Computed values

Q: What does r2SCAN ΔSCF on r2SCAN+rVV10 geometries give for an O atom (in CH3O3Zn; bonded to 2 O) of the adsorbed product of the step O-ZnMe* + O3 → O-Zn(OOOMe)* (earlier: ZnMe2 binds at O-H and loses Me as CH4) on (101) face of alpha-cristobalite SiO2 carrying 4.9 hydroxyls per square nanometre as single silanols (surface concentration Γ = 0.61 nm⁻²) (remark: not checked against measurements; the product may have lower forms)?
A: The initial-state part of the O 1s shift (relative to O bonded to 2 O in gaseous O3) is -4.82 eV.

Q: What does r2SCAN ΔSCF on r2SCAN+rVV10 geometries give for an O atom (in a molecule with no bond to the surface; bonded to H and O; accepting an H bond from O, donating an H bond to O) of intact adsorbed H2O2 on hydroxylated alpha-phase Al2O3 (0001) with 15.3 × 10¹⁴ bridging OH groups per cm² (surface concentration Γ = 0.73 nm⁻²) (remark: not checked against measurements)?
A: The ΔE_IS(O 1s) relative to O bonded to H and O in gaseous H2O2 is -0.98 eV.

Q: What does r2SCAN ΔSCF give for Re on Ga's site in β-Ga2O3 in C2/m (charge +4, on the Ga site with 4 O at 1.84 to 1.87 Å, atom: O with 1 Re at 1.74 Å, 1.7 Å from the defect) (remark: such values missed their lab check)?
A: The O 1s initial-state CLS vs. the equivalent site in defect-free bulk is 3.58 eV.